Calculated properties

[LDA+U] triclinic C14H12CoN2O10 [P-1] (remark: doubtful: the run may have ended in a false, metastable or unconverged electronic or spin state): net magnetization = 0.03 μ_B/atom